Q: What does AM05 give for RbK4CuSb2 (R-3m, No. 166)?
A: The volume per atom is 37 Å³/atom.

Task: estimate the DFT-PBEsol result for Cu2HfSSe2 (C2/m, No. 12) (under uniaxial strain of -2.4% in the [010] direction).
Answer: volume per atom 19 Å³/atom

Task: estimate the PET-OMat-S (machine-learned potential) result for Cr4AlN3 (P63/mmc).
Answer: volume per atom 10 Å³/atom

Q: What does DFT-r2SCAN give for SnGeSSe (P2/m)?
A: The volume per atom is 23 Å³/atom.